Calculated properties

Calculations on neutral antisite Hf on the Ru sublattice in HfRuNiSi2 (#119) (25-site supercell, all Δμ = 0 relative to the elemental phases) with BLYP (remark: doubtful: it includes the strain energy of another functional's geometry) yield a formation energy E_f of 2.4 eV.

Calculations on a Te dopant on a Sb site (site 3 of 4) in In3AlAs2Sb2 (#8) (1/8 substitution) with HSE06 yield a computed widest gap in the density of states around E_F of 0.258 eV and a computed electronic gap between occupied and empty levels of 0.000 eV.

With LDA, we obtain for a neutral Te-on-Ge antisite (site 3 of 4) in Cu2GeTe3 (P1) (24-atom cell) a DOS within ~0.4 eV of E_F of 0.372 states/eV per atom.

With PBEsol, we obtain for the (010) face of LaAuZn2Si (#44) (12.7 Å thick film) a vacuum work function of 3.8 eV.

With MS-PBEl, we obtain for a neutral H interstitial in HfZrCTe (P63mc) (32-atom cell, from the pure elements) (remark: doubtful: it includes the strain energy of another functional's geometry) a formation energy E_f of 0.9 eV.

With r2SCAN, we obtain for the (010) face of Ga2Al2NP3 (#8) (5.5 Å thick film) an electron affinity of 4.6 eV.

Calculations on Ta2MoGa2 (#127) with PET-OMAD-S (machine-learned potential) yield an elastic stiffness constant C44 of 142.7 GPa, a ν (Hill average) of 0.278, a polycrystalline longitudinal elastic wave velocity v_l of 5.131 km s⁻¹, a S-wave velocity of the polycrystalline material of 2.847 km s⁻¹ and a Debye temperature (elastic) of 376.8 K.

Calculations on a Cl dopant on an O site in Zr3Al2O (#213) (1/4 substitution) with MACE-MPA-0 (machine-learned potential) yield a substitutional energy of 4.7 eV.

With GAM, we obtain for a neutral Pt vacancy in a sheet of AcPtI (24-atom cell, from the pure elements) (remark: doubtful: it includes the strain energy of another functional's geometry) a formation energy E_f of 0.3 eV.

With LDA, we obtain for a Pd dopant on a Pt site in Ta4Pt (#87) (1/5 substitution) a DOS within ~0.4 eV of E_F of 0.791 states/eV per atom.

Calculations on LiLuS2 (R-3m) with r2SCAN yield a computed bandgap energy of 2.4 eV.

Calculations on the (010) face of Ta2NbW3 (#65) (6.8 Å thick film) with r2SCAN yield a vacuum work function of 4.8 eV.

Calculations on a (11-20) film of La4N2O (thickness t ≈ 9 Å (ordered-cell indices)) with HSE06 yield a DOS within ~0.2 eV of E_F of 0.374 states/eV per atom.

Calculations on a N dopant on a S site (next to 2 Sn and 1 Ti) in TiSn3S8 (#166) (1/16 substitution) with PBEsol yield a computed widest gap in the density of states around E_F of 0.390 eV and a computed electronic gap between occupied and empty levels of 0.000 eV.

Calculations on a Bi dopant on a Pb site in Pb2TiNbO6 (#225) (1/8 substitution) with r2SCAN yield a substitutional energy of 2.6 eV.

Calculations on the neutral As vacancy in InGa2N2As (#44) (30-site supercell, all Δμ = 0 relative to the elemental phases) with HSE06 (remark: doubtful: it includes the strain energy of another functional's geometry) yield a formation energy E_f of -1.1 eV.

With HSE06, we obtain for Ta substituting for Nb (15-fold site) in Nb5AlSn2 (C2/c) (1 in 20) (remark: doubtful: the cells may differ in a second way, such as a distortion that only some of them made, so their differences needn't come from the stated change) a DOS within ~0.4 eV of E_F of 0.432 states/eV per atom.

With r2SCAN, we obtain for HfTiW2O8 (#8) a formation enthalpy of -2.6 eV atom⁻¹.

Calculations on ZrTiPd2Cu2Al2 (P-4m2) with PBEsol yield a DOS within ~0.4 eV of E_F of 0.457 states/eV per atom.

With r2SCAN, we obtain for the (101) surface of Zr5VRu4 (P4/mmm) (12.7 Å film) a net spin moment of 0.2 μB per atom.

Calculations on the (010) face of NiCu5 (#38) (5.0 Å thick film) with PBEsol yield a computed bandgap energy of 0.0 eV.

With SevenNet-l3i5 (machine-learned potential), we obtain for the (100) face of YbMgGe (#62) (14.4 Å thick film) a γ_surf of 0.7 J/m2.

With r2SCAN, we obtain for Zr8Al4CN3 (#164) a unit-cell parameter a of 3.265 Å and a c-axis length of 28.84 Å.

With AM05, we obtain for Ag8Al (#139) a DOS within ~0.2 eV of E_F of 0.274 states/eV per atom.

Calculations on Sr3HfV2O9 (#164) with r2SCAN yield a DOS within ~0.4 eV of E_F of 0.205 states/eV per atom, a spin polarization ratio near the Fermi energy of 98.28 % and a largest local spin magnetic moment μ_spin of 0.881 μB.

With SCAN+rVV10, we obtain for neutral antisite As on the Al sublattice (site 2 of 4) in In2Al2AsSb3 (#8) (48-site supercell) (remark: doubtful) a total spin moment per cell of 0.206 μB and a largest local spin magnetic moment μ_spin of 0.012 μB.

Calculations on the (100) face of LiBaGaP2 (#12) (10.8 Å thick film) with GAM yield a computed E_g (direct) of 0.627 eV.

With PBEsol, we obtain for an In dopant on an Al site in Mo3Co3Al2 (#155) (1/8 substitution) a DOS within ~0.4 eV of E_F of 0.893 states/eV per atom.

With optPBE-vdW, we obtain for the (100) face of Mg2Ir2Al (#71) (5.8 Å thick film) a vacuum work function of 4.7 eV.

Calculations on a (001) film of Fe4Co3 (about 10 Å thick ({100} on the underlying cubic axes), with Ru for the outermost Fe) with PBEsol yield a spin polarization ratio near the Fermi energy of -18.76 % and a largest local spin magnetic moment μ_spin of 2.775 μB.

With revTPSS, we obtain for a neutral Mo vacancy (site 3 of 3) in WMo3S2Te6 (Cm) (24-atom cell, from the pure elements) (remark: doubtful: it includes the strain energy of another functional's geometry) a formation energy E_f of 3.3 eV.

With PBEsol, we obtain for the (11-20) face of HgSbP (#156) (7.7 Å thick film) an IP of 4.5 eV.